Calculated properties

With PBE with spin-orbit coupling, by independent particles and with the shift to HSE06's gap, where absorption reaches 1 per μm, we obtain for Cu2LiI3 (Imm2, #44) (gap: HSE06, wavelength: 589, thickness: 500) an E(α = 1 μm⁻¹) with SOC of 3.23 eV. Calculations on Tl(BF4)F2 (P21) (gap: HSE06, wavelength: 589, thickness: 500) with r2SCAN with spin-orbit coupling, by independent particles and with the shift to HSE06's gap, where absorption reaches 1 per μm (remark: 0.44 eV above the gap) yield an E(α = 1 μm⁻¹) with SOC of 4.24 eV.